DFT results

| Formula | Case | Method | Remark | Result |
|---|---|---|---|---|
| gaseous MoO | name: molybdenum monoxide | r2SCAN-D4//ωB97X-D3(BJ) | a ground state's spin is unsure | AIE 7.67 eV |
| Si substituting for Co at the asymmetric 61.9° grain boundary (1 -5 5)/(-7 -1 1) (Σ17) in fluorite CoSi2 | lowest arrangement found, 1.98 antisite atoms per nm² | RPBE | not checked against measurements; a lower structure may exist | average segregation energy per antisite atom relative to a substitutional site in bulk CoSi2 (negative if bound) -0.63 eV |
| wurtzite GaN in which Ca replaces 6.25% of the cations and 2.08% of the N sites are left vacant for charge compensation | zero pressure, one Ga45Ca3N47 SQS | LDA | not checked against measurements | clamped static relative permittivity perpendicular to the c axis 10.41; κ33 (static, fixed strain) 11.69 |
| K + I system (two neutral atoms in free space) | sign convention: + for a positive I end, state: lowest found | scalar-relativistic r2SCAN | - | electric dipole moment at an internuclear distance of 0.25 Å 1.53 D; electric dipole moment at an internuclear distance of 0.3 Å 0.66 D; electric dipole moment at an internuclear distance of 0.35 Å -3.86 D; electric dipole moment at an internuclear distance of 0.4 Å -4.20 D; electric dipole moment at an internuclear distance of 0.45 Å -4.61 D; electric dipole moment at an internuclear distance of 0.5 Å -4.89 D |
| TiI4 on (131)-oriented C54 TiSi2 with a mixed Si/Ti terminating layer (crystal axes chosen so that a < b < c) | - | rev-vdW-DF2 | some starts fell apart, so it may be short-lived | nearest surface Si distance from adsorbate Ti 2.50 Å; d_min(Ti_ads-Ti_surf) 3.09 Å; nearest surface Si distance from adsorbate I 2.90 Å; nearest surface Ti distance from adsorbate I 2.73 Å; longest titanium-iodine bond length in the adsorbate 3.07 Å |
| gas-phase dissociation HMe-amd → CH3NCCH3 + NHMe | parent molecule: N,N'-dimethylacetamidine | ωB97M-V//ωB97X-D3(BJ) | not checked against measurements | BDE at 0 K 3.90 eV |
| gas-phase reaction ZnMe2 → ZnMe + Me | - | a collision-limit estimate on CCSD(T)//PBE0-D3(BJ) | not checked against measurements | log₁₀ of the upper-bound high-pressure-limit rate coefficient in s⁻¹ at 200 °C -17.6; log₁₀ of the upper-bound high-pressure-limit rate coefficient in s⁻¹ at 300 °C -11.4; log₁₀ of the upper-bound high-pressure-limit rate coefficient in s⁻¹ at 400 °C -7.1 |
| β-SiC | point defect N(C), q = +1, no scattering by free electrons or holes | HSE06 (partly with r2SCAN force constants) + T-matrix and Boltzmann transport | the same calculation in r2SCAN missed its lab check on dopants that give free carriers; the defect's scattering is probably a little low; the change in the bonds probably reaches beyond the atoms calculated | number density of defects degrading the 300 K lattice thermal conductivity by 10% 2.9e+20 per cm³ |
| CO adsorbed on low-cristobalite SiO2(101) with a surface F density of 4.9 nm⁻² | molecular adsorption, coverage 0.61 nm⁻² | r2SCAN+rVV10 | - | shortest nonbonded C···Si distance between adsorbate C and surface Si 3.64 Å; largest change in C-O bond length on adsorption -0.001 Å |
| otherwise H-covered Si(001)-2×1 with rebonded SB steps | reaction Si2H6(g) → SiH3* + SiH3* (dissociative adsorption) at two neighbouring rebonded atoms at a step's foot (bare Si and bare Si), 4.73 nm² cell | transition-state theory on r2SCAN+rVV10 | this method missed its lab check on barriers | log₁₀ of the rate of crossing the barrier from the gas, per free site, in s⁻¹, at p = 1 Torr and T = 400 °C 2.6; log₁₀ of the rate of crossing the barrier from the gas, per free site, in s⁻¹, at p = 1 Torr and T = 600 °C 2.5; log₁₀ of the rate of crossing the barrier from the gas, per free site, in s⁻¹, at p = 1 Torr and T = 800 °C 2.6; log₁₀ of the rate of crossing the barrier from the gas, per free site, in s⁻¹, at p = 1 Torr and T = 1000 °C 2.6; log10(k/s⁻¹) from the adsorbed state at 400 °C 9.9; log10(k/s⁻¹) from the adsorbed state at 600 °C 10.3 |
| freestanding ZrO2 membrane with (-111) faces and 5 cation layers, derived from the monoclinic P21/c polymorph | 2 substitutional (NH)_O per 44 Å² of each surface | r2SCAN+rVV10 | not checked against measurements | average metal–nitrogen bond distance for surface N bonded to 4 cations 2.15 Å; average Bader charge of 4-fold coordinated surface N -1.69 e; mean cation–NH2 bond distance for 2-fold coordinated NH2 at the surface 2.29 Å; average Bader charge on surface NH2 groups coordinated to 2 metal atoms -0.62 e; average metal–oxygen bond distance for surface O bonded to 3 cations 2.16 Å; average Bader charge of 3-fold coordinated surface O -1.34 e |
| single Ir adatom at an Ru-substituted A-type step of Ir(111), with every second edge atom replaced by Ru | - | transition-state theory on PBEsol | the same calculation in r2SCAN+rVV10 missed its lab check on barriers; the added element's arrangement is assumed | single-path rate of adatom descent at the step via the hopping mechanism at 25 °C 1400 s⁻¹; single-path rate of adatom descent at the step via the hopping mechanism at 100 °C 96000 s⁻¹; single-path rate of adatom descent at the step via the hopping mechanism at 250 °C 1.2e+07 s⁻¹; single-path rate of adatom descent at the step via the hopping mechanism at 400 °C 1.8e+08 s⁻¹ |